First-principles data

We ran rSCAN on In3Ga3P5As (Cm) (2 + 2 superlattice) (remark: doubtful: it includes the strain energy of another functional's geometry) and found that its formation enthalpy is -0.4 eV per atom.